Computed values

With r2SCAN meta-GGA, we obtain for tetragonal Dy₂Pd₂Cd (No. 127) an average second-order on-site IFC of Dy atoms of 85 N/m, an average second-order on-site IFC of Pd atoms of 68 N/m and an average second-order on-site IFC of Cd atoms of 50 N/m.
Calculations on HoRh (Pm-3m) with r2SCAN meta-GGA yield a ħΩ_p of 4.7 eV, an rms electron speed at E_F of 0.61 ×10⁶ m/s, a density of states at the Fermi level for both spins of 0.43 per eV per atom, an electron-phonon coupling strength of 0.11, a transport e-ph coupling strength (λ_tr) of 0.11 and a median phonon energy weighted by α_tr²F(ω)/ω of 9.1 meV.